| compound | system | theory | remark | N_s↑ − N_s↓ in the atom's PAW sphere [electrons] | p-orbital spin population in the atom's PAW sphere [electrons] | n_d↑ − n_d↓ in the atom's PAW sphere [electrons] |
|---|---|---|---|---|---|---|
| InGaZnO4 in the amorphous state | In atom (neighbours O at 2.10, 2.11, 2.12, 2.15 and 2.21 Å; nearest metal Ga at 3.00 Å; 2.42 Å from the defect) at an O vacancy (charge +1; the missing O was bonded to 2 In and 2 Zn; nearest metals In at 2.1 Å, Zn at 2.4 Å, In at 2.4 Å, Zn at 2.8 Å and Zn at 3.8 Å) | LAK on r²SCAN geometries | a learned potential made the glass; it may ionize in a larger cell; this form is never the stable one in HSE06 | 0.005 | 0.001 | 0.002 |